Computed values

With r2SCAN+rVV10 with independent particles and HSE06's gap, at long wavelengths, we obtain for monoclinic KTmZrSe₄ in P2/c (gap: HSE06, wavelength: 589, thickness: 500) a n(0) (IPA) of 2.51 and an IPA birefringence Δn(0) in the static limit of 0.330.
With r2SCAN+rVV10 with independent particles and G0W0's gap, at long wavelengths, we obtain for orthorhombic ordered ZnPdW₁.₅Mo₀.₅S₈ in Cmm2 (gap: G0W0, wavelength: 589, thickness: 500) a n(0) (IPA) of 2.40 and an IPA birefringence Δn(0) in the static limit of 0.375.